First-principles data

LAK run on double perovskite Ba2LuRuO6 finished: calculated E_gap = 1.10 eV
vdW-DF3-opt2 run on Bi2Sb2S3 (R-3m) finished: V/N = 27.3 Å³/atom
LDA run on MgCdGe (F-43m), +2.25% [111] uniaxial strain finished: strain energy per atom = 2.027 meV atom⁻¹, uniaxial stress (+ tensile, − compressive) = 1.469 GPa
HSE06 run on HfPbO4 (Cmmm), in the unit cell of HfSnO4 finished: calculated E_gap = 3.28 eV
PBEsol run on Ca5Bi2O2 (P4/mmm), +3.6% biaxial strain in the (001) plane finished: V/N = 24.9 Å³/atom
PBEsol run on Mg3YTe4 (Cmmm), +3% (001) biaxial strain, out-of-plane dimension fixed finished: R at 589 nm = 27.08 %, n(589 nm) = 3.146, optical extinction coefficient at a wavelength of 589 nm = 0.258, n(193 nm) = 1.162, optical extinction coefficient at a wavelength of 193 nm = 2.097
PBEsol run on Ca2Au6In (Fm-3m) finished: V/N = 22.2 Å³/atom
GW (G₀W₀@HSE06) run on K4Na2SbBi (P-6m2), -3.6% [1-100] uniaxial strain finished: calculated E_gap = 0.85 eV
optB86b-vdW run on A15 V3Pd (remark: doubtful) finished: mean density of states in a window of roughly ±0.2 eV centred on E_F = 1.678 states/eV per atom
LDA run on BaAu2O2 (I41/amd) finished: electron effective mass m* = 0.31 m₀
r2SCAN run on WGaBr6 (F-43m) finished: mean density of states in a window of roughly ±0.2 eV centred on E_F = 0.962 states/eV per atom
HSE06+D3(BJ) run on C18H10F3NO6S4 (P-1), under an applied pressure of 3 GPa (remark: doubtful: the cell isn't fully relaxed) finished: lowest optical phonon frequency at Γ (imaginary shown as negative) = 26.22 cm-1
LDA run on Ni3Cu5 (P4mm), +2% [110] uniaxial strain, lateral dimensions fixed finished: mean density of states in a window of roughly ±0.2 eV centred on E_F = 0.953 states/eV per atom
r²SCAN-L run on L12 VPd3, -1% biaxial strain parallel to (001) (remark: doubtful) finished: Fermi-surface average of v_F = 2.495 10⁵ m/s
LDA run on epsilon-TaN (P-62m), applied [1-100]–[11-20] shear of +3.6% finished: calculated E_gap = 0.00 eV [measured: unstrained TaN (ε, hexagonal, P-62m): band gap 0 eV (a metal, no gap)]
PBEsol run on Mg3Ga3Si2SbO14 (P321) (remark: doubtful) finished: hole effective mass m_h* harmonically averaged over directions = 3.184 m₀